Computed values

We ran r2SCAN on HfAgGa2 (space group P4/mmm) and found that its reflectivity for light of wavelength 450 nm is 55 %, its reflectivity for light of wavelength 550 nm is 56 %, its reflectivity for light of wavelength 633 nm is 55 % and its reflectivity for light of wavelength 650 nm is 55 %.
We ran r2SCAN on Ta3RuAl2C (space group Fd-3m) and found that its reflectivity for light of wavelength 450 nm is 52 %, its reflectivity for light of wavelength 550 nm is 54 %, its reflectivity for light of wavelength 633 nm is 53 % and its reflectivity for light of wavelength 650 nm is 54 %.
When Zr5ZnBi3 intermetallic (space group P63/mcm, hexagonal) is calculated with r2SCAN, the reflectivity for light of wavelength 450 nm is 45 %, the reflectivity for light of wavelength 550 nm is 49 %, the reflectivity for light of wavelength 633 nm is 54 % and the reflectivity for light of wavelength 650 nm is 55 %.
When YSc2Ag intermetallic (space group Pnma, orthorhombic) is calculated with r2SCAN, the reflectivity for light of wavelength 450 nm is 50 %, the reflectivity for light of wavelength 550 nm is 56 %, the reflectivity for light of wavelength 633 nm is 57 % and the reflectivity for light of wavelength 650 nm is 56 %.
We ran r2SCAN on Pd2In2Bi intermetallic (space group P4/mbm, tetragonal) and found that its reflectivity for light of wavelength 450 nm is 67 %, its reflectivity for light of wavelength 550 nm is 73 %, its reflectivity for light of wavelength 633 nm is 72 % and its reflectivity for light of wavelength 650 nm is 72 %.
When ScMg3Cu4 intermetallic (space group P4/mmm, tetragonal) is calculated with r2SCAN, the reflectivity for light of wavelength 450 nm is 55 %, the reflectivity for light of wavelength 550 nm is 68 %, the reflectivity for light of wavelength 633 nm is 72 % and the reflectivity for light of wavelength 650 nm is 72 %.
We ran r2SCAN on the lanthanum vanadium nitride La3V2N6 (space group I4/mmm, tetragonal) and found that its reflectivity for light of wavelength 450 nm is 37 %, its reflectivity for light of wavelength 550 nm is 34 %, its reflectivity for light of wavelength 633 nm is 36 % and its reflectivity for light of wavelength 650 nm is 36 %.
We ran r2SCAN on the lanthanum cobalt aluminum germanide La2CoAl4Ge2 (space group I4/mmm, tetragonal) and found that its reflectivity for light of wavelength 450 nm is 47 %, its reflectivity for light of wavelength 550 nm is 43 %, its reflectivity for light of wavelength 633 nm is 45 % and its reflectivity for light of wavelength 650 nm is 46 %.
When the magnesium platinum silicide Mg2Pt3Si2 (space group R3m, rhombohedral) is calculated with r2SCAN, the reflectivity for light of wavelength 450 nm is 37 %, the reflectivity for light of wavelength 550 nm is 53 %, the reflectivity for light of wavelength 633 nm is 59 % and the reflectivity for light of wavelength 650 nm is 60 %.
When MgNiGa6 (space group R-3m) is calculated with r2SCAN, the reflectivity for light of wavelength 450 nm is 71 %, the reflectivity for light of wavelength 550 nm is 73 %, the reflectivity for light of wavelength 633 nm is 65 % and the reflectivity for light of wavelength 650 nm is 66 %.
We ran r2SCAN on Sc4RhPt2Ag (space group R-3m) and found that its reflectivity for light of wavelength 450 nm is 22 %, its reflectivity for light of wavelength 550 nm is 49 %, its reflectivity for light of wavelength 633 nm is 54 % and its reflectivity for light of wavelength 650 nm is 56 %.
We ran r2SCAN on DyRhZn intermetallic (space group Pnma, orthorhombic) and found that its reflectivity for light of wavelength 450 nm is 54 %, its reflectivity for light of wavelength 550 nm is 56 %, its reflectivity for light of wavelength 633 nm is 56 % and its reflectivity for light of wavelength 650 nm is 57 %.
When WFeCo intermetallic (space group Imma, orthorhombic) is calculated with r2SCAN, the reflectivity for light of wavelength 450 nm is 56 %, the reflectivity for light of wavelength 550 nm is 58 %, the reflectivity for light of wavelength 633 nm is 56 % and the reflectivity for light of wavelength 650 nm is 56 %.
When Ni2CuZn5 (space group I4/mmm) is calculated with r2SCAN, the reflectivity for light of wavelength 450 nm is 54 %, the reflectivity for light of wavelength 550 nm is 43 %, the reflectivity for light of wavelength 633 nm is 40 % and the reflectivity for light of wavelength 650 nm is 44 %.
We ran r2SCAN on TiRh3Ga2 intermetallic (space group P4/mmm, tetragonal) and found that its reflectivity for light of wavelength 450 nm is 47 %, its reflectivity for light of wavelength 550 nm is 51 %, its reflectivity for light of wavelength 633 nm is 52 % and its reflectivity for light of wavelength 650 nm is 53 %.
We ran r2SCAN on Y3Cu intermetallic (space group Immm, orthorhombic) and found that its reflectivity for light of wavelength 450 nm is 50 %, its reflectivity for light of wavelength 550 nm is 48 %, its reflectivity for light of wavelength 633 nm is 49 % and its reflectivity for light of wavelength 650 nm is 50 %.